DFT results

At the DFT (PBEsol) level, trigonal Au7 Ni2 (P-31m, No. 162) (-1% uniaxial strain parallel to [1-100]) shows a V/N of 16 Å3/atom.